Computed values

Within HSE06, triclinic HgCu2SiS2Se2 (No. 1) is found to have a calculated band gap of 1.22 eV. Within HSE06, a Sc-on-Ta substitution (site 1 of 3) in monoclinic MoTa6C7 (No. 12) (substitution level 1/18) (remark: doubtful: the cell isn't fully relaxed) is found to have a density of states within about 0.4 eV of the Fermi level of 0.265 states/eV per atom.